First-principles data

Within transition-state theory on HSE06-D3(BJ)//r²SCAN+rVV10, the reaction HfCl4 → HfCl3* + Cl* at a full inhibitor layer of aniline (bound by aniline + OH* → C6H6N* + H2O; 4.3 per nm²), less one molecule per cell, on amorphous InGaZnO₄ with 6.9 OH/nm² (surface cell area 1.16 nm², p = 10 Pa) (remark: not checked against measurements; from a constrained structure, not a true saddle; one patch of a glass that a learned potential made; the slab has a lower form; with estimated vibrations) is found to have a decadic logarithm of the rate coefficient in s⁻¹ for reaction out of the adsorbed state at 250 °C of 6.3.
An In atom (bonded to 6 O at 2.10 to 2.38 Å) in amorphous In-Ga-Zn oxide (In:Ga:Zn = 2:1:1) (defect-free, quenched sample 7) was studied in LAK on r²SCAN geometries (remark: such values missed their lab check, which had only other elements; a learned potential made the glass), where its C_Q(¹¹⁵In) equals -242 MHz.
Within LAK on r²SCAN geometries, an O atom (bonded to 4 Zn; 3.86 Å from the defect) at interstitial H (charge -1; as a hydroxyl; nearest metals Zn at 2.2 Å, In at 2.4 Å, Zn at 2.5 Å, In at 2.6 Å and Zn at 2.6 Å) in amorphous InZnO_x (In/Zn = 1/3) (remark: such values missed their lab check; a learned potential made the glass; it may ionize in a larger cell; metals trap two of the electrons, and in HSE06 such forms are almost never as stable as charge +1; includes a lasting rearrangement of the glass) is found to have a ¹⁷O quadrupole coupling constant (C_Q) of 2.65 MHz.
Within CCSD(T)//ωB97X-D3(BJ), gaseous GaMe2(OMe) (name: methoxodimethylgallium) (remark: not checked against measurements) is found to have a vertical ionization energy of 9.89 eV and an AIE of 9.03 eV.